Calculated properties

* cubic rhodium (Fm-3m), cleavage along a (111) plane decorated with B interstitials, 4.0 B atoms/nm² (1 per 4 primitive surface cells), charge-neutral supercell, cleaved between atomic layers 2.19 Å apart, B on the relaxed cleavage surface: DFT-r2SCAN (remark: r2SCAN probably overstates the clean faces' magnetism) Bader charge on B 0.42 e, minimum B-Rh distance 1.963 Å, height h_B above the highest host surface atom 1.12 Å
* 4H-silicon carbide, sulfur-boron pair (S(C)–B(C)), 4H polytype, charge +1, on the C site with 4 Si at 1.89 Å and the C site with 4 Si at 1.88 to 1.90 Å, atom: B with 4 Si at 1.87 to 1.92 Å, part of the defect: DFT-r2SCAN ground-state q_Bader(B) -2.61 e
* clean (10-10) surface of wurtzite ZnO, B atom (in BCl2; bonded to 2 Cl, and to O of the surface) of reacted BCl3 (split into BCl2 (on O and Zn) and Cl (on Zn)), θ = 0.75 nm⁻²: r2SCAN on r2SCAN+rVV10 geometries (remark: other products may be lower; less sure, as electrons probably drifted into a level that the hole pulls down) B Bader charge (core-hole state, incl. hole charge) 1.14 e, ΔN_Bader of the adsorbate (core-hole state minus ground state, overestimates charge transfer) 0.69
* TiN (Fm-3m), cleavage through a sheet of B on N sites in the (100) plane, 2.79 B per nm² or 1 per 4 primitive cells of the plane, neutral cell, cut between atomic planes 2.12 Å apart, with Ti and N outermost on both sides, with B in the crystal before cleaving: DFT-r2SCAN Bader charge on B -1.74 e, minimum B-Ti distance 2.119 Å, expansion perpendicular to the sheet 0.07 Å